Computed values

Crystal	Case	Theory	Remark	Zinc-67 quadrupolar coupling C_Q [MHz]	Quadrupolar asymmetry
am-InGaZnO4	Zn atom (bonded to 4 O; 3.67 Å from the defect) at interstitial H (charge -1; as H on metal; nearest metals Ga at 1.7 Å, Zn at 1.7 Å, Ga at 3.0 Å, In at 3.3 Å and Ga at 3.4 Å)	r2SCAN	such values missed their lab check; a learned potential made the glass; the structure isn't a minimum in HSE06; usually not the lowest form at this charge	30.7	0.75